Calculations on orthorhombic AlGe$_2$Si$_2$As (space group Pmn2$_1$) with r2SCAN+rVV10 yield a mean free path above which phonons carry half of the heat at 300 K (Boltzmann transport, r²SCAN) of 647.9 nm, an average lattice thermal conductivity κ$_L$ at 300 K without isotope scattering (Boltzmann transport equation, r2SCAN) of 82.14 W/m·K, a proportion of heat-carrying phonon scattering due to four-phonon interactions in an r2SCAN BTE calculation at 300 K of 13.4 % and a gain in phonon thermal conductivity at 300 K on removing isotope scattering (r2SCAN with a dispersion correction) of 19.7 %.
Calculations on tetragonal FeAlN$_2$ (iron aluminum nitride) (space group P$\bar{4}$m2) with r2SCAN yield a mean free path above which phonons carry half of the heat at 300 K (Boltzmann transport, r²SCAN) of 283.4 nm, a proportion of heat-carrying phonon scattering due to four-phonon interactions in an r2SCAN BTE calculation at 300 K of 4.6 % and a phonon thermal conductivity divided by linear expansion coefficient at 300 K from r2SCAN of 34.55 MW/m.
With r2SCAN+rVV10, we obtain for trigonal LiZr$_2$RhIrCuSn$_2$ (space group P3m1) a mean free path above which phonons carry half of the heat at 300 K (Boltzmann transport, r²SCAN) of 22.2 nm and a proportion of heat-carrying phonon scattering due to four-phonon interactions in an r2SCAN BTE calculation at 300 K of 6.5 %.
Calculations on trigonal NiPtS$_2$Br$_2$ (space group P$\bar{3}$m1) with r2SCAN+rVV10 yield a mean free path above which phonons carry half of the heat at 300 K (Boltzmann transport, r²SCAN) of 117.3 nm and a proportion of heat-carrying phonon scattering due to four-phonon interactions in an r2SCAN BTE calculation at 300 K of 6.9 %.
Calculations on monoclinic Cu$_2$CdSnSe$_3$S (space group Cm) with r2SCAN yield a mean free path above which phonons carry half of the heat at 300 K (Boltzmann transport, r²SCAN) of 203.0 nm and a proportion of heat-carrying phonon scattering due to four-phonon interactions in an r2SCAN BTE calculation at 300 K of 18.3 %.
Calculations on orthorhombic Cu$_3$Au$_3$Nb$_2$Se$_8$ (copper gold niobium selenide) (space group P222) with r2SCAN yield a mean free path above which phonons carry half of the heat at 300 K (Boltzmann transport, r²SCAN) of 85.9 nm, an average lattice thermal conductivity κ$_L$ at 300 K without isotope scattering (Boltzmann transport equation, r2SCAN) of 1.05 W/m·K and a proportion of heat-carrying phonon scattering due to four-phonon interactions in an r2SCAN BTE calculation at 300 K of 21.2 %.
With r2SCAN, we obtain for tetragonal magnesium cobaltite (space group P4$_1$22) a mean free path above which phonons carry half of the heat at 300 K (Boltzmann transport, r²SCAN) of 151.8 nm, a proportion of heat-carrying phonon scattering due to four-phonon interactions in an r2SCAN BTE calculation at 300 K of 3.5 % and a phonon thermal conductivity divided by linear expansion coefficient at 300 K from r2SCAN of 5.20 MW/m.
Calculations on GeSi7O16 (space group P3121) with r2SCAN yield a mean free path above which phonons carry half of the heat at 300 K (Boltzmann transport, r²SCAN) of 27.5 nm and a proportion of heat-carrying phonon scattering due to four-phonon interactions in an r2SCAN BTE calculation at 300 K of 32.2 %.
Calculations on rhombohedral WBSe$_3$ (space group R$\bar{3}$m) with r2SCAN+rVV10 yield a mean free path above which phonons carry half of the heat at 300 K (Boltzmann transport, r²SCAN) of 168.8 nm, an average lattice thermal conductivity κ$_L$ at 300 K without isotope scattering (Boltzmann transport equation, r2SCAN) of 72.11 W/m·K and a proportion of heat-carrying phonon scattering due to four-phonon interactions in an r2SCAN BTE calculation at 300 K of 2.8 %.
Calculations on monoclinic Ag$_2$Be$_6$GaAlO$_{10}$ (space group Pm) with r2SCAN yield a mean free path above which phonons carry half of the heat at 300 K (Boltzmann transport, r²SCAN) of 39.8 nm and a proportion of heat-carrying phonon scattering due to four-phonon interactions in an r2SCAN BTE calculation at 300 K of 5.2 %.
With r2SCAN+rVV10, we obtain for VS3 (space group P21/m) a mean free path above which phonons carry half of the heat at 300 K (Boltzmann transport, r²SCAN) of 29.6 nm and a proportion of heat-carrying phonon scattering due to four-phonon interactions in an r2SCAN BTE calculation at 300 K of 13.2 %.
Calculations on trigonal ZnCo$_2$Se$_4$ (zinc cobalt selenide) (space group P3m1) with r2SCAN+rVV10 yield a mean free path above which phonons carry half of the heat at 300 K (Boltzmann transport, r²SCAN) of 22.4 nm and a proportion of heat-carrying phonon scattering due to four-phonon interactions in an r2SCAN BTE calculation at 300 K of 19.0 %.
With r2SCAN, we obtain for monoclinic CdMn$_5$Al$_4$As$_4$Se$_6$ (space group Pm) a mean free path above which phonons carry half of the heat at 300 K (Boltzmann transport, r²SCAN) of 139.7 nm and a proportion of heat-carrying phonon scattering due to four-phonon interactions in an r2SCAN BTE calculation at 300 K of 19.8 %.
Calculations on hexagonal Mg$_3$VS$_4$ (magnesium vanadium sulfide) (space group P$\bar{6}$m2) with r2SCAN+rVV10 yield a mean free path above which phonons carry half of the heat at 300 K (Boltzmann transport, r²SCAN) of 15.8 nm and a proportion of heat-carrying phonon scattering due to four-phonon interactions in an r2SCAN BTE calculation at 300 K of 12.0 %.
With r2SCAN, we obtain for orthorhombic magnesium tetraboride (space group Pnma) a mean free path above which phonons carry half of the heat at 300 K (Boltzmann transport, r²SCAN) of 37.3 nm, an average lattice thermal conductivity κ$_L$ at 300 K without isotope scattering (Boltzmann transport equation, r2SCAN) of 15.58 W/m·K and a proportion of heat-carrying phonon scattering due to four-phonon interactions in an r2SCAN BTE calculation at 300 K of 8.1 %.